DFT results

Calculations on HfZrSSe3 (space group Cm, no. 8) with HSE06+D3 yield a mean spacing of the layers of 6.272 Å.
Calculations on Nb2MoSe6 (space group C2/m, no. 12) with r²SCAN+D3(BJ) yield a mean spacing of the layers of 6.420 Å.
With r²SCAN+D3(BJ), we obtain for SbVS4 (space group C2/m, no. 12) a mean spacing of the layers of 5.762 Å.
With r²SCAN+D3(BJ), we obtain for Pt4SSe4Te3 (space group Pm, no. 6) a mean spacing of the layers of 10.33 Å.